With PBEsol ΔSCF on r²SCAN+rVV10 geometries, we obtain for an N atom (in C6H17HfN2; bonded to 2 C and Hf, and to Hf of the surface) of the adsorbed product of the step O-Hf(NEtMe)3* → O-HfH(NEtMe)2* + MeN=CHMe (earlier: Hf(NEtMe)4 binds at O-H and loses NEtMe as HNEtMe) on hydroxylated (-111) face of monoclinic-phase HfO2 bearing 2.3 terminal and 2.3 bridging OH groups per square nanometer (at a coverage of 0.76/nm²) (remark: not checked against measurements; the product may have lower forms) a N 1s CLS (reference: N bound to 2 C and 1 Hf in gas-phase TEMAHf) of 0.17 eV.

With PBEsol ΔSCF on r²SCAN+rVV10 geometries, we obtain for an N atom (in C11H24HfN3; bonded to 2 C and Hf; N-C 1.45 Å, N-Hf 2.08 Å) of reacted HfCp(NMe2)3 (turned into C11H24HfN3 (with H from the slab, on O)) on hydroxylated anatase TiO2(001) at a terminal OH coverage of 4.7 nm⁻² (at a coverage of 0.78/nm²) (remark: not checked against measurements; the real surface's full reconstruction is left out; other products may be lower) a shift in N 1s core-electron binding energy (CEBE) from N coordinated to 2 C and one Hf in an isolated HfCp(NMe2)3 molecule of -0.19 eV.